Computed values

TiMoC (Pmn21) by HSE12+SOC -> calculated electronic band gap 0.00 eV
Zr2RuIn (P4/mmm), on the lattice of Zr2FeIn by DFT (PBEsol) -> calculated electronic band gap 0.00 eV
Cd₂Si₂PSbAs₂ (C2, #5), uniaxial ε_[010] = +2%, ε_⊥ = 0 by r2SCAN0 -> calculated electronic band gap 2.06 eV
Hg₂Cd₂SeTe₃ (Pmm2, #25) by TPSSh -> calculated electronic band gap 0.48 eV